r²SCAN on HSE06 geometries run on bixbyite indium oxide (space group Ia-3, cubic), Zn–Ge defect pair (Zn_In–Ge_In), charge +1, spin 1/2, on the In site with 6 O at a mean 2.18 Å and the In site with 6 O at a mean 2.19 Å, about C1 symmetry, nucleus: In with 6 O at 2.11 to 2.43 Å, 2.43 Å from the atom with the most spin (remark: a lower, rearranged state exists; the isotropic part lacks core polarization) finished: A_iso(¹¹⁵In) = -165 MHz, ¹¹⁵In dipolar hyperfine coupling T (A∥ = A_iso + 2T) = 1.46 MHz